Computed values

According to CHGNet 0.3.0 (machine-learned potential), barium monoferrite (BaFe2S4) (-1% uniaxial strain along [100]) has a strain energy of 0.035 meV atom⁻¹ and a uniaxial tensile stress (negative in compression) of -0.056 GPa.
According to DFT-PBEsol, ZrGeO4 [No. 119] (+3% biaxial strain in the (110) plane, other dimensions held) has a strain energy of 25.51 meV atom⁻¹ and a half-trace of the in-plane stress tensor (compression negative) of 10.61 GPa.